Task: estimate the HSE06 on r2SCAN geometries result for an In atom (bonded to 6 O at 2.08 to 2.53 Å) in amorphous InGaZnO₄ quenched at 270 K/ps (pristine, quenched model 2) (remark: such values missed their lab check, which had only other elements; a learned potential made the glass).
Answer: ¹¹⁵In nuclear quadrupole coupling constant (C_Q) -241 MHz